Computed values

crystal  symmetry  functional  remark  alloy formation enthalpy from the P2/m parent compounds Li₂LaBiSe₄ and Li₂LaBiS₄ [meV/atom]
BiLaLi₂SSe₃  Pm, No. 6  HSE06  doubtful: it includes the strain energy of another functional's geometry  -7.163